Calculated properties

| crystal | space group | system | functional | remark | result |
|---|---|---|---|---|---|
| La-doped Pbcn HfO2 (6.25 cat.% La) with compensating O vacancies on 1.56% of O sites | - | clamped to the polar phase's (111) plane at +3% biaxial strain, in its own lowest orientation, one quasi-random Hf30La2O63 cell | HSE06 on r2SCAN+rVV10 geometries | not checked against measurements | highest filled level relative to the polar Pca21 film's (aligned at the anions) -0.16 eV; lowest empty level relative to the polar Pca21 film's (aligned at the anions) -0.31 eV |
| CH2CH* dissociation to C2H2* + H* on the Ti5Si3(0001) surface exposing both Si and Ti | - | - | harmonic transition-state theory on rev-vdW-DF2 | this method missed its lab check on barriers; the program warned about an electronic state; no saddle, as the path falls straight to the products | log10 of the backward rate constant in s⁻¹ (300 °C, per site at unit coverages) -3.6 |
| gas-phase ligand exchange Rh(CH2CHCH2)3 + Al(N(CH3)2)3 → Rh(CH2CHCH2)2(N(CH3)2) + Al(CH2CHCH2)(N(CH3)2)2 | - | - | r2SCAN-D4//ωB97X-D3(BJ) | not checked against measurements | transition-state enthalpy at 298 K (relative to the separated reactants, singlet path, step 1 of 2) 52.7 kJ/mol |
| hydroxylated (101) surface of α-cristobalite SiO2, 4.9 OH nm⁻², all single silanols | - | reaction O-W(NtBu)2(NMe2)* + O3 → O-W(NtBu)2(NMeCH2-OOOH)* (oxidant's insertion; following O-H* + W(NtBu)2(NMe2)2 → O-W(NtBu)2(NMe2)* + HNMe2; the grafted W is bonded to one O of the surface), 1.63 nm² cell | transition-state theory on HSE06-D3(BJ)//r2SCAN+rVV10 | not checked against measurements; a higher saddle may lie on the way; a lower path may exist; an electron probably moves on adsorption; one determinant describes ozone poorly; the surface has already gained unpaired spins | log10 of the rate constant of crossing the barrier in s⁻¹ (from the adsorbed state, 100 °C) 7.4; log10 of the rate constant of crossing the barrier in s⁻¹ (from the adsorbed state, 200 °C) 8.7; log10 of the rate constant of crossing the barrier in s⁻¹ (from the adsorbed state, 300 °C) 9.5; log10 of the rate constant of crossing the barrier in s⁻¹ (from the adsorbed state, 400 °C) 10.2 |
| amorphous In-Zn oxide (In:Zn = 2:1) | - | In atom (bonded to 5 O; to 6 O without the defect; 2.44 Å from the defect) at an O vacancy holding one H (charge +1; as H on metal; the missing O was bonded to 4 In; nearest metals In at 1.9 Å, In at 2.1 Å, In at 2.4 Å, In at 2.6 Å and In at 3.3 Å) | r2SCAN meta-GGA | such values missed their lab check, which had only other elements; a learned potential made the glass | quadrupole coupling C_Q of ¹¹⁵In 260 MHz; field-gradient asymmetry η 0.35 |
| 4H-carborundum | - | pair made of an interstitial O atom and P incorporated on the Si sublattice (O_i–P_Si), 4H polytype, charge -1, Cs symmetry, local vibrational mode: the 2nd highest of 5, mostly of atoms other than the defect's O and P, in a phonon gap | r2SCAN meta-GGA | - | share of the mode's kinetic energy (on a nearby C, the highest in share of 3 such) 0.26; share of the mode's kinetic energy (on a nearby C, the 2nd highest in share of 3 such) 0.12; share of the mode's kinetic energy (on a Si 1.78 Å from the defect's O) 0.09; share of the mode's kinetic energy (on the defect's O) 0.06; share of the mode's kinetic energy (on a Si 1.80 Å from the defect's O, the higher in share of 2 such) 0.05; share of the mode's kinetic energy (on a C 1.88 Å from the defect's P) 0.05 |
| a free-standing (001) film of 6 cation layers cut from polar orthorhombic (Pca21) HfO2 | - | polar axis c, with 2 H2O taken up on each face per 26 Å² cell, faces named by its polarization as cut | HSE06 on r2SCAN+rVV10 geometries | not checked against measurements; the lowest empty level may be a vacuum state; the film left that phase as it relaxed, and what it became depends on the search; sensitive to the arrangement of H; the k-mesh can miss a band edge | electron affinity (polarization's positive face) 0.64 eV; electron affinity (polarization's negative face) 1.09 eV; computed band gap (counting any surface states) 4.93 eV |
| cubic boron nitride | - | pair made of a vacant N site and Be incorporated on the B sublattice (Va_N–Be_B), charge -1, spin 1/2, about Cs symmetry, nucleus: N with 4 B at 1.54 to 1.56 Å, 1.54 Å from the atom with the most spin, mean of 2 alike | PBEsol on HSE06 geometries | - | isotropic ¹⁴N hyperfine coupling a 2.42 MHz; axial ¹⁴N hyperfine coupling b (A∥ = a + 2b) 1.28 MHz; quadrupole coupling eQVzz/h of ¹⁴N 0.16 MHz; net spin on the atom (in its Voronoi cell) 0.023 electrons |
| one chlorine atom introduced into the amorphous Ta4N structure | - | in one cell, at the highest saddle of the easiest endless path, with nearby atoms Ta 2.26, Ta 2.26, Ta 2.40, Ta 2.44 Å away, without zero-point energy | r2SCAN meta-GGA | not checked against measurements; for H in metallic glasses such barriers are mostly above the measured ones; a learned potential made the glass | activation energy of permeation (per atom, from Cl2 gas) 2.08 eV |
| H-Ge(110) surface with each top Ge atom singly terminated | - | etch step (*Ge)(*GeH)GeF2 → the surface without it + GeF2(g) (GeF2 leaving; once the site has reacted with 1 HF), 1.36 nm² cell | HSE06-D3(BJ)//r2SCAN+rVV10 | r2SCAN+rVV10 missed its lab check on barriers | activation barrier 1.66 eV; reverse barrier (from the adsorbed products) 0.81 eV |
| the gas-phase dissociation TiCl3(OAc) → TiCl3 + OAc | - | - | CCSD(T)//ωB97X-D3(BJ) | not checked against measurements; some of this molecule's thresholds have a large triples correction | bond dissociation energy at 0 K 4.33 eV |
| atomic N adsorbed on Ru(0001) precovered with 1.3 cod per nm² | - | 1.59 nm² cell, cod: 1,5-cyclooctadiene | RPBE//rev-vdW-DF2 | the same calculation in rev-vdW-DF2 missed its lab check on clean surfaces | formation energy (against NH3(g) and H2(g)) 0.12 eV |
| CH3CCHC(CH3)O adsorbed on Al/Cu-terminated η2-CuAl (001) (b < c < a axis convention) | - | - | r2SCAN+rVV10//rev-vdW-DF2 | the same calculation in rev-vdW-DF2 missed its lab check | formation energy (against CH4(g), H2O(g) and H2(g)) 4.28 eV |
| solid Tl(diglyme)(hfac) | - | molecular crystal, space group Pnma, 4 formula units per primitive cell | PBE0-D4//rev-vdW-DF2 | the same calculation in rev-vdW-DF2 missed its lab check on differences between like compounds | static sublimation energy (no vibrations) 120.2 kJ/mol; sublimation enthalpy at 298 K 115.6 kJ/mol; D4 dispersion part of the static sublimation energy 123.0 kJ/mol |
| wurtzite gallium mononitride | P63mc | interstitial W atom (W_i), charge +2, spin 1, about Cs symmetry, nucleus: W with 4 N at 1.96 to 2.54 Å and 1 Ga at 2.38 Å, part of the defect and with the most spin | PBEsol on HSE06 geometries | transition-metal guests' couplings missed their lab check; much of the isotropic part may be the PAW potential's error; the PAW potential made test molecules' isotropic parts too large; the orbital term is left out, and may be large; the isotropic part lacks core polarization | isotropic ¹⁸³W hyperfine coupling a 170 MHz |
| amorphous In-Zn oxide (In:Zn = 1:1) | - | O atom (bonded to 3 In and 1 Zn; 3.75 Å from the defect) at interstitial H (charge -1; as a hydroxyl; nearest metals Zn at 2.5 Å, Zn at 2.5 Å, In at 2.6 Å, In at 2.9 Å and In at 3.1 Å) | HSE06 on r2SCAN geometries | such values missed their lab check; a learned potential made the glass; it may ionize in a larger cell; metals trap two of the electrons, and in HSE06 such forms are almost never as stable as charge +1; includes a lasting rearrangement of the glass | quadrupole coupling C_Q of ¹⁷O -3.35 MHz |